According to r²SCAN+rVV10, a surface O atom (bonded to 3 Hf, and to Ru of the adsorbate; 1.6 Å below the adsorbate-free surface's top heavy atom) beside the adsorbed product of the step O-H* + Ru(EtCp)(dmpd) → O-Ru(EtCp)* + Hdmpd (dmpd = 2,4-dimethylpentadienyl) on hydroxylated monoclinic HfO$_{2}$ ($\bar{1}$11) facet with 2.3 terminal OH and 2.3 μ-OH groups per nm² (coverage 0.76 × 10¹⁴ cm⁻²) (remark: the product may have lower forms) has a shortest O–Hf bond length of 2.11 angstrom, a longest O-Hf bond distance of 2.16 angstrom and an O(surface)-Ru(adsorbate) bond distance of 2.26 angstrom.